Simulation summary

vdW-DF-cx predicts that the (010) MgZnO<sub>2</sub> surface (space group C2/m, no. 12) (7.5 Å film) has an ionisation energy of 4.44 eV.